{"compound": "reconstructed variant of F-bearing amorphous SiO2", "system": "one impact of a neutral 25 eV Kr atom, θ = 0°, impact point 0.1 Å from the uppermost Si atom, impact parameter 0.89 Å to an F at +0.8 Å and 0.10 Å to an Si at −0.4 Å relative to the top, Ts = 0 K", "method": "r2SCAN molecular dynamics", "remark": "not checked against measurements; one trajectory, not a mean; a learned potential made the glass", "exit angle of the reflected Kr (from the normal) [degrees]": 36, "scattering angle of the reflected Kr (from its incident direction) [degrees]": 144}